- a Si vacancy near the interface of SiO2 on Si(001) (model 3), 8.8 Å into the Si from interface 2, at a site bonded to 4 Si: HISS (remark: one site in one model; one charge is only metastable; a nearby site is lower; a lower state of another sort isn't counted; the defect moves or rebonds away from this site; the carrier is trapped on other atoms nearby; the same calculation in HSE06 missed its lab check) transition level above valence band of Si (-1/-2) 1.45 eV